ordered W0.5Mo0.5 (Cmmm, #65), ε_biax = -1% in the (100) plane by GGA-PBE -> D(E) averaged from about 0.2 eV below to about 0.2 eV above EF 0.528 states/eV per atom, strain energy per atom 5.720 meV/atom, mean in-plane stress (negative in compression) -5.695 GPa
ScAl3C3 (P63/mmc, #194), ε_biax = +1.5% in the (0001) plane by GGA-PBEsol -> lowest ω_opt(Γ) (< 0 if imaginary) 32.28 cm⁻¹